Sc4RhAu2Zn intermetallic in R-3m by r²SCAN → plasma frequency 4.50 eV, rms Fermi velocity 4.85 ×10⁵ m/s, resistivity times mean free path 12.3 ×10⁻¹⁶ Ω m², lowest plasma frequency 3.90 eV, highest plasma frequency 4.77 eV, resistivity times mean free path along best axis 11.1 ×10⁻¹⁶ Ω m²